Compound, Symmetry, Method, ΔHf [eV per atom]
SrCo₂AsP, I4mm, r2SCAN, -0.7